DFT results

We ran DFT-PBEsol on InGaAl2Sb3As (Cm, no. 8) and found that its density of states within about 0.4 eV of the Fermi level is 0.461 states/eV per atom and its highest zone-centre vibration of the computed cell is 239.4 cm⁻¹.
We ran MS-PBEl on Zr2Pd (C2/m, no. 12) and found that its density of states within about 0.4 eV of the Fermi level is 0.694 states/eV per atom.
We ran DFT-PBEsol on Pt2RhAuZn2 (I4/mmm, no. 139) and found that its density of states within about 0.4 eV of the Fermi level is 0.697 states/eV per atom, its shear modulus (Hill average) is 48.01 GPa, its Young's modulus (Hill average) is 133.7 GPa, its highest zone-centre vibration of the computed cell is 226.9 cm⁻¹, its energy of mixing from Pt3AuZn2 and Rh3AuZn2 in the P4/mmm structure is -0.084 meV/atom and its Poisson's ratio (Hill average) is 0.393.
We ran HISS on LaBi2Sb (C2/m) and found that its density of states within about 0.4 eV of the Fermi level is 0.452 states/eV per atom.
When Sr5CaAg4In2 (C2/m, no. 12) is calculated with DFT (LDA), the density of states within about 0.4 eV of the Fermi level is 0.585 states/eV per atom.
We ran DFT-HSE06 on Ir2Co5NiGe4 (Fmm2, no. 42) (remark: doubtful: the cell isn't fully relaxed) and found that its density of states within about 0.4 eV of the Fermi level is 0.315 states/eV per atom, its spin polarisation near the Fermi level is -23.23 % and its largest spin moment on one atom is 1.985 μB.
We ran DFT-HSE06 on Cd3HgSb4As3P (R3m) and found that its density of states within about 0.4 eV of the Fermi level is 0.341 states/eV per atom and its energy of mixing from Cd3HgSb4As4 and Cd3HgSb4P4 in the R3m structure is 3.571 meV/atom.
We ran N12 on Sr6AlFeO2 (Fm-3m) and found that its density of states within about 0.4 eV of the Fermi level is 0.929 states/eV per atom, its spin polarisation near the Fermi level is -53.81 %, its highest zone-centre vibration of the computed cell is 302.8 cm⁻¹ and its largest spin moment on one atom is 2.551 μB.
When Mg3Hf3NiPd5 (Cmm2, no. 35) is calculated with optB88-vdW, the density of states within about 0.4 eV of the Fermi level is 0.595 states/eV per atom.
We ran MS1 on Mg2TaO3 (P-3m1, no. 164) and found that its density of states within about 0.4 eV of the Fermi level is 0.131 states/eV per atom.
We ran DFT-r2SCAN on MnRu2Al (R-3m, no. 166) and found that its density of states within about 0.4 eV of the Fermi level is 0.505 states/eV per atom and its largest spin moment on one atom is 3.028 μB.
We ran WC on PtMn (P4/mmm, no. 123) and found that its density of states within about 0.4 eV of the Fermi level is 0.496 states/eV per atom and its largest spin moment on one atom is 3.629 μB. In experiments on it, the ordered moment is 4.3 μB (tetragonal, for Mn, 290 K).
We ran DFT-PBEsol on CaNbO3 (R-3c, no. 167) and found that its density of states within about 0.4 eV of the Fermi level is 0.327 states/eV per atom and its highest zone-centre vibration of the computed cell is 726.0 cm⁻¹.
When Ca4ZnAg (I422, no. 97) is calculated with optPBE-vdW, the density of states within about 0.4 eV of the Fermi level is 0.846 states/eV per atom.
We ran HISS on ordered Ba0.5Sr0.5Bi5 (C2/m, no. 12) (remark: doubtful: it relaxed to a cell whose proportions differ from the given one's by over 8%) and found that its density of states within about 0.4 eV of the Fermi level is 0.341 states/eV per atom.
We ran r²SCAN+SOC on RuCu2 (Cmcm) and found that its density of states within about 0.4 eV of the Fermi level is 0.939 states/eV per atom.
We ran HISS on In6P3NSb2 (P3m1, no. 156) and found that its density of states within about 0.4 eV of the Fermi level is 0.064 states/eV per atom.
When Ba3Sc2ZrO9 (P-3m1, no. 164) (+4.5% biaxial strain in (11-20), no Poisson relaxation) is calculated with DFT (LDA), the density of states within about 0.4 eV of the Fermi level is 0.838 states/eV per atom.
When Y6Ge3Se2S (C2/m, no. 12) (+0.75% (001) biaxial strain) is calculated with DFT-PBEsol, the density of states within about 0.4 eV of the Fermi level is 0.285 states/eV per atom, the energy relative to the unstrained cell is 0.959 meV/atom and the mean in-plane stress, positive in tension is 0.895 GPa.
When SrAuSb (Amm2, no. 38) is calculated with AM05, the density of states within about 0.4 eV of the Fermi level is 0.264 states/eV per atom.
When Fe2IrAu (C2/m, no. 12) is calculated with DFT-PBEsol, the density of states within about 0.4 eV of the Fermi level is 0.872 states/eV per atom, the spin polarisation near the Fermi level is -18.65 %, the highest zone-centre vibration of the computed cell is 249.1 cm⁻¹ and the largest spin moment on one atom is 2.831 μB.
We ran DFT-PBEsol on Ti3CuRh2 (P4/mmm) and found that its density of states within about 0.4 eV of the Fermi level is 1.137 states/eV per atom and its highest zone-centre vibration of the computed cell is 272.1 cm⁻¹.
When AlIn5As6 (P-31m) is calculated with PBEsol+D3(BJ), the density of states within about 0.4 eV of the Fermi level is 0.392 states/eV per atom and the energy of mixing from AlAs and InAs in the P63/mmc structure is 21.81 meV/atom.
We ran DFT-HSE06 on In2Bi3SbTe2 (P1, no. 1) and found that its density of states within about 0.4 eV of the Fermi level is 0.248 states/eV per atom.
We ran DFT-r2SCAN on NbWMo2Si8 (Pmmm, no. 47) and found that its density of states within about 0.4 eV of the Fermi level is 0.212 states/eV per atom.
When TaAu (Cmmm, no. 65) is calculated with WC, the density of states within about 0.4 eV of the Fermi level is 0.757 states/eV per atom.
When ordered Zr0.5Ti0.5B2 (P6/mmm, no. 191) (superlattice with 2/2 periodicity) is calculated with DFT-r2SCAN, the density of states within about 0.4 eV of the Fermi level is 0.112 states/eV per atom.
We ran DFT-PBEsol on ordered Mo0.5W0.5Au5 (C2/m, no. 12) and found that its density of states within about 0.4 eV of the Fermi level is 0.820 states/eV per atom, its spin polarisation near the Fermi level is -0.73 %, its shear modulus (Hill average) is 40.04 GPa, its Young's modulus (Hill average) is 111.9 GPa, its highest zone-centre vibration of the computed cell is 171.2 cm⁻¹ and its largest spin moment on one atom is 1.264 μB.
We ran optB88-vdW on PdAlSn (F-43m, no. 216) and found that its density of states within about 0.4 eV of the Fermi level is 0.335 states/eV per atom.
We ran optPBE-vdW on CrZrAs2 (P-3m1) and found that its density of states within about 0.4 eV of the Fermi level is 0.516 states/eV per atom and its largest spin moment on one atom is 2.767 μB.
When ScFeCo2C (P4/mmm) is calculated with PBEsol+SOC, the density of states within about 0.4 eV of the Fermi level is 0.680 states/eV per atom, the largest spin moment on one atom is 0.500 μB and the largest orbital moment on one atom, in size is 0.044 μB.
When NiPdSi4 (P4/mmm) is calculated with DFT-HSE06, the density of states within about 0.4 eV of the Fermi level is 0.224 states/eV per atom.